When palladium ditelluride (space group P-3m1, trigonal) (-4.5% uniaxial strain along [11-20], other dimensions held) is calculated with DFT-PBEsol, the mean nearest-neighbour (NN) spacing is 2.672 Å, the minimum first-shell coordination distance d_min of Te is 2.672 Å and the longest Te–neighbour distance in the first coordination sphere is 2.673 Å. We ran DFT-PBEsol on Cs2SnBr5Cl (space group I4mm, tetragonal) and found that its E_f is -1.4 eV per atom.